* F6 Li1 Ni1 Y1 (space group P4$_2$nm, No. 102): r²SCAN+U mass per unit volume 3.96 g/cm³, ΔE vs. competing phases 82 meV per atom
* Ca2 Pb5 Tl1 (space group Pbam, No. 55): r²SCAN+rVV10 mass per unit volume 9.51 g/cm³, ΔE vs. competing phases -2 meV per atom, energy of cohesion 3.18 eV atom⁻¹, electronic density of states at the Fermi level N(E$_F$) 0.44 per eV per atom
* MgHg2S3 (space group Imm2): r²SCAN+rVV10 mass per unit volume 5.90 g/cm³, ΔE vs. competing phases 54 meV per atom, energy of cohesion 2.76 eV atom⁻¹
* Hf1 Sc2 Se4 (space group C2/m, No. 12): DFT-r2SCAN mass per unit volume 6.20 g/cm³, ΔE vs. competing phases 56 meV per atom, energy of cohesion 5.25 eV atom⁻¹, electronic density of states at the Fermi level N(E$_F$) 0.38 per eV per atom
* La5Te5S2 (space group C2/m): r²SCAN+rVV10 mass per unit volume 5.82 g/cm³, ΔE vs. competing phases 41 meV per atom, energy of cohesion 5.35 eV atom⁻¹, electronic density of states at the Fermi level N(E$_F$) 0.18 per eV per atom
* Dy1 O3 V1 (space group Pnma, No. 62): r²SCAN+U mass per unit volume 7.72 g/cm³, ΔE vs. competing phases -59 meV per atom
* Ca1 Re2 Si2 (space group Imma, No. 74): DFT-r2SCAN mass per unit volume 8.67 g/cm³, ΔE vs. competing phases 59 meV per atom, energy of cohesion 5.60 eV atom⁻¹, electronic density of states at the Fermi level N(E$_F$) 0.42 per eV per atom
* LaPoF (space group P63/mmc): DFT-r2SCAN mass per unit volume 7.98 g/cm³, ΔE vs. competing phases 12 meV per atom, energy of cohesion 5.19 eV atom⁻¹
* Al4 Co5 Fe1 (space group R$\bar{3}$m, No. 166): DFT-r2SCAN mass per unit volume 6.68 g/cm³, ΔE vs. competing phases 27 meV per atom, energy of cohesion 4.72 eV atom⁻¹, electronic density of states at the Fermi level N(E$_F$) 0.44 per eV per atom
* Ag1 Cu1 F4 (space group P2$_1$/c, No. 14): r²SCAN+U mass per unit volume 5.19 g/cm³, ΔE vs. competing phases 19 meV per atom
* Na1 P5 (space group Pnma, No. 62): DFT-r2SCAN mass per unit volume 2.33 g/cm³, ΔE vs. competing phases 10 meV per atom, energy of cohesion 3.25 eV atom⁻¹
* Ba2 Nb4 O9 Ta1 (space group P4/mmm, No. 123): DFT-r2SCAN mass per unit volume 7.54 g/cm³, ΔE vs. competing phases -8 meV per atom, energy of cohesion 6.80 eV atom⁻¹, electronic density of states at the Fermi level N(E$_F$) 0.14 per eV per atom
* chalcopyrite silver indium telluride: r²SCAN+rVV10 mass per unit volume 5.93 g/cm³, ΔE vs. competing phases -20 meV per atom, energy of cohesion 3.03 eV atom⁻¹; vs measured: density = 6.12 g/cm³ (chalcopyrite, X-ray), cohesive energy = 2.68 eV per atom (mass spectrometry)
* Ca3 Fe2 O12 Si1 Zr2 (space group I4$_1$/acd, No. 142): r²SCAN+U mass per unit volume 4.19 g/cm³, ΔE vs. competing phases -9 meV per atom
* K$_2$FeO$_4$ (potassium ferrate) (space group Pnma, No. 62): r²SCAN+U mass per unit volume 2.89 g/cm³, ΔE vs. competing phases 73 meV per atom; vs measured: density = 2.829 g/cm³
* Ag2 Ca3 In9 (space group Immm, No. 71): DFT-r2SCAN mass per unit volume 6.51 g/cm³, ΔE vs. competing phases 18 meV per atom, energy of cohesion 2.79 eV atom⁻¹, electronic density of states at the Fermi level N(E$_F$) 0.23 per eV per atom